Compound, Symmetry, Functional, Magnetization M [μB/atom]
La₅Pd₂Bi, "I4/mcm, No. 140", DFT (r2SCAN), 0.1
Ti₅MoPt₂, "I4/mmm, No. 139", DFT (r2SCAN), 0.0
Ce2ICl5, Pm, r2SCAN+U, 0.2
Mn₃ReO₆, "P1, No. 1", r2SCAN+U, 0.1